First-principles data

[r²SCAN] Ta6FeIr [Pm-3]: ΔEf = -0.2 eV/atom
[r²SCAN] La2Rh3CuAl4 [P-4m2], Ni replacing Cu (Ni_{Cu}), 1 out of 4: density of states within about 0.4 eV of the Fermi energy = 0.686 states/eV per atom
[r²SCAN+D3(BJ)-ATM] La8As3P3N [R-3m], S substituting for P, 1 in 6: density of states within about 0.4 eV of the Fermi energy = 0.559 states/eV per atom
[r²SCAN] Mg4LaGa3 [P4/mmm], neutral Ga vacancy (V_{Ga}) (9-fold site), 32-atom host supercell, chemical potentials taken from the elemental phases: defect formation enthalpy ΔHf = 2.0 eV
[GGA-PBEsol] Hg4Mg8TeS7Se4 [P3m1]: crystal density = 4.543 g/cc, mean distance to the closest neighbouring atom = 2.509 Å, unit cell dimension a = 8.328 Å, c-axis length = 10.13 Å, mean nearest-neighbour (NN) distance of sulfur for a coordination number of 4 = 2.487 Å, mean nearest-neighbour (NN) distance of tellurium for a coordination number of 4 = 2.740 Å
[HSE] Cd8Se5Te3 [P3m1], neutral Se self-interstitial (Se_{i}), 48-atom host supercell: maximum host-atom displacement Δr_max = 1.001 Å
[HSE] FrAt [Pm-3m], (110) surface, 16.5 Å film: mean distance to the closest neighbouring atom = 4.119 Å, film thickness t from the outermost nuclear positions = 13.56 Å, smallest interatomic separation = 4.086 Å
[HSE] Ta3V3Rh2 [R32], (10-10) surface, 8.0 Å film: WF = 4.0 eV
[r²SCAN+D3(BJ)] Hf3Zr2S6Se4 [P3m1], neutral Hf vacancy (V_{Hf}) (next to 6 Se), 45-atom host supercell: mean radial displacement of the defect's first coordination shell (positive outward) = -0.121 Å, maximum host-atom displacement Δr_max = 0.127 Å
[GGA-PBEsol] MgZn3Sn2SO7 [Cm], close pair (remark: doubtful: the reference from which the result counts may be unsound): pair interaction energy E_int (negative values indicate attraction) = -0.160 eV
[HSE06@PBE] LaLuO3 (lanthanum lutetium oxide) [P3m1], (11-20) surface, 5.6 Å slab: computed Eg^dir = 4.422 eV [lab value: bulk LaLuO3 (perovskite, Pnma): optical gap 5.6 eV]
[HSE] Na2HgSnSe4 [I-4], (100) surface, 13.5 Å film: ionization energy = 6.2 eV
[GGA-PBEsol] bixbyite yttrium oxide, Ru replacing Y (Ru_{Y}) (site 1 of 2), 1 out of 16: total magnetic moment per cell = 1 μ_B, largest single-site spin moment (m_max) = 0.708 μ_B
[PBEsol+DMFT] CoPdNi4B2 [Pm]: computed band gap = 0.0 eV
[PBEsol+DMFT] Hf3VC2As2 [P3m1], neutral H in an interstitial position (H_{i}), 32-atom host supercell: largest long-lived d-shell local moment in the paramagnetic state = 0.216 μ_B, largest instantaneous d-shell magnetic moment = 1.834 μ_B
[r²SCAN] In3Au3PdSn2 [P3m1]: unit cell dimension a = 4.560 Å, c-axis length = 11.69 Å
[HSE] Cu4Al [P2_1/m], (001) surface, 12.7 Å slab: computed band gap = 0.0 eV
[WC] B11 TiAu, Pb replacing Ti (Pb_{Ti}), 1 out of 16: density of states within about 0.4 eV of the Fermi energy = 0.636 states/eV per atom
[SOGGA] CoNi4Cu3 [P3m1], (11-20) surface, 3.7 Å slab: density of states within about 0.2 eV of the Fermi energy = 1.239 states/eV per atom, spin polarization ratio near the Fermi energy = -67.70 %, largest single-site spin moment (m_max) = 1.943 μ_B
[HSE] Cs2TaClBr5 [I4mm], Nb substituting for Ta, 1 in 4: density of states within about 0.4 eV of the Fermi energy = 0.414 states/eV per atom
[HSE] NiAu2, (001) thin film, thickness ~13 Å, Ag replacing the outermost Au atoms: net spin moment = 0.3 μ_B/atom
[r²SCAN] Ta2Co [I4/mcm], Ge replacing Co (Ge_{Co}), 1 out of 8: unit cell dimension a = 6.121 Å, c-axis length = 4.969 Å, average nearest-neighbor distance at the 10-coordinate dopant site = 2.644 Å, volume change per atom = 1.461 %
[r²SCAN] WMo [Cmme]: density of states within about 0.2 eV of the Fermi energy = 0.488 states/eV per atom, mean carrier speed at the Fermi energy = 7.488 10⁵ m/s
[GGA-PBEsol] BaPdSeS [P2_1/m]: transverse elastic wave velocity in the polycrystal = 1.688 km s⁻¹, Debye temperature from elastic constants = 190.3 K